DFT results

Sc2Se3 [Immm] | hybrid DFT (HSE06) | computed smallest direct gap: 2.215 eV [experiment: Sc2Se3 (Fddd): band gap = 2.13 eV]